DFT results

Ga2NP in P3m1 | PBEsol (remark: doubtful: the result may have an error that comes from the set-up or the analysis) | mean distance from the Ga site to its first shell of neighbours: 2.142 Å
OsO3 in Pm-3m | optB88-vdW | elastic constant C44: 66.24 GPa | Poisson's ratio (Hill average): 0.282 | longitudinal speed of sound in a polycrystal: 7.260 km/s | transverse speed of sound in a polycrystal: 4.003 km/s | elastic Debye temperature: 562.1 K
SnPS3, sheet | PBE | lattice constant a: 6.662 Å | mean distance to the nearest neighbour: 2.225 Å | height between the outermost atoms: 3.389 Å
LiNbO3-type MgSnO3, -1% axial strain in the [0001] direction | PBE0@PBE | calculated band gap: 4.75 eV [experiment: MgSnO3 (phase not stated): optical gap 3.38 eV (film, direct allowed, spray-deposited from 1:1 Mg:Sn solution, annealed at 500 C, Tauc plot)]
Cs3CdCl5 in I4/mcm | RPBE (remark: doubtful) | hole mass (harmonic mean over directions): 2.683 m_e
WMoO6 in P21/m, +3% uniaxial strain along [001] | PBE | lattice constant a: 6.663 Å | lattice constant b: 5.290 Å | lattice constant c: 6.906 Å | density: 5.295 g/cm³ | mean distance to the nearest neighbour: 1.821 Å | shortest distance from O to its first shell of neighbours: 1.719 Å
Fe4CoPd5 in P4/mmm | EAM (force field) (remark: without LO-TO splitting) | top optical phonon: 249 cm⁻¹
TiSiO4 in Cmmm | PBE (remark: without LO-TO splitting) | top optical phonon: 827 cm⁻¹